Calculated properties

Q: What does r2SCAN+rVV10 give for monoclinic HgAg$_2$SiTeSe$_3$ (Cm)?
A: The Hg-site V$_{zz}$ is 22.7 ×10²¹ V/m², the mercury electric field gradient (EFG) asymmetry parameter is 0.48, the abs(C$_Q$) for Hg is 212 MHz and the position of the highest-frequency peak in the mercury NQR spectrum is 110 MHz.

Q: What does r²SCAN give for triclinic CrAs$_2$F (P$\bar{1}$)?
A: The Cr 3d contribution to N(E$_F$) in states per eV per Cr atom is 0.26, the As 4s contribution to N(E$_F$) in states per eV per As atom is 0.024, the As 4p contribution to N(E$_F$) in states per eV per As atom is 0.22 and the F 2p contribution to N(E$_F$) in states per eV per F atom is 0.017.

Task: estimate the r²SCAN result for orthorhombic AlPt$_2$Sr$_2$ (Immm).
Answer: Pt-site V$_{zz}$ -28.9 ×10²¹ V/m² and platinum electric field gradient (EFG) asymmetry parameter 0.64

Task: estimate the HSE06 + SOC result for n-type carriers in monoclinic BiTeSe$_3$ (P2$_1$/m).
Answer: maximum PF/τ at 900 K 0.071 ×10¹⁰ W/(m K² s)

Task: estimate the r²SCAN result for monoclinic AgHfO$_5$P (C2/c) (at a temperature of 300 K).
Answer: 4ph percentage of the scattering rate of heat-carrying modes 19

Q: What does r²SCAN give for the 193Ir Mössbauer spectrum of La2IrPtZn (P4/nmm)?
A: The ΔE$_Q$(Ir) is 1.98 mm/s, the Ir-site V$_{zz}$ is 12.8 ×10²¹ V/m² and the iridium electric field gradient (EFG) asymmetry parameter is 0.00.

Task: estimate the r²SCAN result for the 193Ir nuclear gamma resonance (NGR) spectrum of monoclinic InIr$_2$Y$_2$ (C2/c).
Answer: ΔE$_Q$(Ir) -3.05 mm/s, Ir-site V$_{zz}$ -18.2 ×10²¹ V/m² and iridium electric field gradient (EFG) asymmetry parameter 0.75

Q: What does r2SCAN + SOC give for tetragonal Al$_3$Ni$_{12}$Ti (P4/mmm)?
A: The MAE density is -0.071 MJ/m³ and the magnetic anisotropy ΔE is -0.0071 meV per magnetic atom.

Q: What does r2SCAN+U give for monoclinic TiS$_2$O$_6$ (P2$_1$/c) (at a temperature of 300 K)?
A: The median mean free path Λ of thermal energy carriers is 2.9 nm and the median lifetime of heat-carrying phonons is 1.4 ps.

Q: What does r2SCAN+rVV10 give for BaCaNiGa (R3m)?
A: The Ga-site V$_{zz}$ is 8.08 ×10²¹ V/m², the gallium electric field gradient (EFG) asymmetry parameter is 0.29, the abs(C$_Q$) for Ga is 33.4 MHz and the position of the highest-frequency peak in the gallium NQR spectrum is 16.9 MHz.

Task: estimate the r²SCAN result for tetragonal InZnTiHf (P4mm).
Answer: E$_{hull}$ 43 meV/atom

Q: What does G0W0 from HSE06 give for Ru2Ge3 (P-4c2) (on the r2SCAN structure)?
A: The calculated band gap E$_g$ is 0.72 eV.
In the lab, it shows a band gap of 0.34 eV (tetragonal high-temperature phase, high-temperature phase, gap derived from resistivity, resistivity vs temperature).

Task: estimate the r2SCAN + SOC result for tetragonal Cr$_2$YSi$_2$C (P4/mmm).
Answer: chromium orbital moment m$_{orb}$ for S ∥ c 0.008 Bohr magnetons and Cr orbital magnetic moment (spin quantization axis along a) 0.001 Bohr magnetons

Q: What does r²SCAN give for monoclinic Sn$_3$Ir$_2$ (C2/c)?
A: The Ir-site V$_{zz}$ is 16.3 ×10²¹ V/m², the iridium electric field gradient (EFG) asymmetry parameter is 0.78, the abs(C$_Q$) for Ir is 322 MHz and the position of the highest-frequency peak in the iridium NQR spectrum is 177 MHz.

Q: What does DD-RSH-CAM give for a copper self-interstitial in monoclinic Nb$_3$CuO$_8$ (P2$_1$/c) (remark: further charges may be stable)?
A: The charge-state transition level (+1/0) referenced to the VBM is 2.02 eV and the charge-state transition level (+1/0) under the CBM is 0.52 eV.

Q: What does r²SCAN give for tetragonal AuNi$_2$Sc$_2$ (P4/mbm)?
A: The Au-site V$_{zz}$ is 33.7 ×10²¹ V/m², the gold electric field gradient (EFG) asymmetry parameter is 0.00, the abs(C$_Q$) for Au is 446 MHz and the position of the highest-frequency peak in the gold NQR spectrum is 223 MHz.

Task: estimate the r²SCAN result for orthorhombic ZnCa$_2$Sr (Immm).
Answer: strontium electric field gradient (EFG) asymmetry parameter 0.39, Ca-site V$_{zz}$ 1.59 ×10²¹ V/m² and calcium electric field gradient (EFG) asymmetry parameter 0.07

Q: What does r2SCAN+rVV10 give for Cs2Pt3Se4 (Fmmm)?
A: The rms vibrational amplitude of Cs in the a direction at 298 K is 0.156 Å, the rms displacement of Cs along the b axis at 298 K is 0.150 Å, the Cs c-axis RMS displacement at 298 K is 0.154 Å, the rms vibrational amplitude of Pt in the a direction at 298 K is 0.120 Å, the rms displacement of Pt along the b axis at 298 K is 0.106 Å and the Pt c-axis RMS displacement at 298 K is 0.138 Å.

Task: estimate the r²SCAN result for a neutral Sn vacancy in YZnSn (P63/mmc) (Sn-rich).
Answer: formation energy before relaxation 3.23 eV

Task: estimate the r2SCAN + SOC result for tetragonal Pd$_2$NiCr (P4/mmm).
Answer: MAE density 0.0098 MJ/m³ and magnetic anisotropy ΔE 0.0017 meV per magnetic atom

Task: estimate the r2SCAN+rVV10 result for the 193Ir nuclear gamma resonance (NGR) spectrum of tetragonal IrRhBaSb$_2$ (I$\bar{4}$m2).
Answer: ΔE$_Q$(Ir) 0.30 mm/s, Ir-site V$_{zz}$ 1.97 ×10²¹ V/m² and iridium electric field gradient (EFG) asymmetry parameter 0.00

Q: What does r2SCAN+U give for MnCr3P6Te2O24 (P1)?
A: The Mn magnetic moment is 4.02 Bohr magnetons.

Task: estimate the r2SCAN+rVV10 result for triclinic AlInZnTeSe$_3$ (P1).
Answer: rms vibrational amplitude of Se in the a direction at 298 K 0.107 Å, rms displacement of Se along the b axis at 298 K 0.107 Å and Se c-axis RMS displacement at 298 K 0.105 Å

Task: estimate the r²SCAN result for TaN on BAs(001).
Answer: interface energy per unit area 0.58 J m⁻²

Task: estimate the r2SCAN with HSE06 band edges result for an oxygen self-interstitial in cubic HfOS (P2$_1$3).
Answer: E$_{em}$ (radiative h⁺ capture, initial charge -2) 1.08 eV

Task: estimate the r2SCAN+rVV10 result for orthorhombic Ba$_3$NaO$_2$ (Cmcm).
Answer: E$_{hull}$ 51 meV/atom, DOS(E$_F$) 0.25 per eV per atom and bare linear specific-heat coefficient γ$_b$ 3.48 mJ/(mol K²)

Task: estimate the r2SCAN+U result for rhombohedral Ni$_3$CuCs$_2$F$_{12}$ (R$\bar{3}$m).
Answer: Cs-site V$_{zz}$ -0.01 ×10²¹ V/m²

Task: estimate the r²SCAN result for a configurationally random alloy of Mn$_{0.25}$Zn$_{0.75}$Se (F$\bar{4}$3m).
Answer: total spin moment per atom 0.00 μB per atom and departure of the cell volume from Vegard's law (positive if larger) 0.2 %

Q: What does r2SCAN+rVV10 give for monoclinic TlSbO$_2$ (C2/c)?
A: The rms vibrational amplitude of O in the a direction at 298 K is 0.114 Å, the rms displacement of O along the b axis at 298 K is 0.168 Å and the O c-axis RMS displacement at 298 K is 0.098 Å.

Task: estimate the r2SCAN + SOC result for rhombohedral Mn$_3$Nb$_2$Ge (R$\bar{3}$m).
Answer: m$_L$(Nb) with the spin axis along [0.12 0.25 1] -0.005 Bohr magnetons, m$_L$(Mn) with the spin axis along [0.12 0.25 1] 0.005 Bohr magnetons and Mn orbital magnetic moment (spin quantization axis along a) 0.011 Bohr magnetons

Q: What does r2SCAN+rVV10 give for monolayer SnS on Cr(100) (remark: the sheet didn't stay whole)?
A: The monolayer–substrate separation is 1.561 Å.

Q: What does r²SCAN give for monoclinic Fe$_2$HgCsCl$_8$ (C2)?
A: The Curie temperature T$_C$ is 48 K, the magnetic ordering temperature in the mean-field approximation is 78 K, the paramagnetic Curie temperature θ$_p$ is 78 K, the spin-wave bandwidth is 16 meV, the magnon stiffness is 29 meV Å² and the A$_{ex}$ is 0.30 pJ/m.